Computed values

HSE06 on r²SCAN geometries predicts that an O atom (bonded to 2 In, 1 Ga and 1 Zn; 3.87 Å from the defect) at an O vacancy holding one H (charge +1; as H on metal; the missing O was bonded to 1 In, 1 Ga and 1 Zn; nearest metals In at 1.9 Å, Ga at 2.3 Å, Zn at 2.4 Å, In at 2.8 Å and In at 3.4 Å) in non-crystalline InGaZnO4 (remark: such values missed their lab check; a learned potential made the glass) has a quadrupole coupling C_Q of ¹⁷O of -2.36 MHz.